DFT results

Formula, Space group, System, Functional, Calculated electronic band gap [eV]
InN₈ScY₆, "C2/m, no. 12", "+2% equibiaxial strain in (001), other strain components zero", r²SCAN, 0.95